According to HSE06 + one-dimensional multiphonon theory, a defect pair of an Al-site vacancy and a Zn dopant on an Al site (V_Al–Zn_Al) in Al1 N1 (spin magnetic moments of 2 and 1 μB in charge states -2 and -3, respectively, metastable in charge state -3) (remark: the pair isn't bound at some charges; from an extrapolated curve; other routes probably dominate; such values missed their lab check badly, and real capture can be far faster) has a direct multiphonon hole capture cross-section at 300 K, charge state -3 of 1.9e-24 cm², a direct multiphonon hole capture cross-section at 150 K, charge state -3 of 1.7e-24 cm², a direct multiphonon hole capture cross-section at 450 K, charge state -3 of 6e-24 cm², a direct multiphonon hole capture coefficient at 300 K for the defect in charge state -3 of 1.8e-17 cm³/s and an E_a of the hole-capture cross-section σ_p(T) around 300 K (initial charge state q = -3) of 0.04 eV.
At the r²SCAN on HSE06 geometries level, a defect pair of Cu in an interstitial position and a S dopant on an O site (Cuᵢ–S_O) in monoclinic HfO₂ (space group P2₁/c) (charge +2, spin 1/2, on the O site with 3 Hf at a mean 2.08 Å, about C1 symmetry, nucleus: S with 1 Cu at 2.25 Å and 3 Hf at 2.40 to 2.49 Å, part of the defect, 2.25 Å from the atom with the most spin) (remark: the isotropic part lacks core polarization) shows a ³³S Fermi contact hyperfine coupling of 12.5 MHz and an anisotropic ³³S hyperfine parameter b (A∥ = a + 2b) of 17.6 MHz.
According to DFT-r2SCAN, Be on N's site in VN (space group P-6m2) (rich limits set by the pure elements or spontaneous vacancies, ignoring other compounds) (remark: not checked against measurements; a structure wasn't relaxed in its final electronic state) has a solution energy of Be under V-rich conditions, relative to bulk Be of 4.16 eV and a solution energy of Be under N-rich conditions, relative to bulk Be of 6.87 eV.
According to PBEsol ΔSCF on r²SCAN+rVV10 geometries, a surface O atom (bonded to 3 La, and to C of the adsorbate; 0.5 Å above the adsorbate-free surface's top heavy atom) beside intact adsorbed acetic acid on clean hexagonal La₂O₃(0001) (θ = 0.83 nm⁻²) (remark: its lab check passed, but had no case like this; the substrate's O line converged slowly; at best metastable, as a reacted form is lower; a little less sure, as it converged slowly) has a XPS chemical shift of O 1s from the substrate component of 1.93 eV.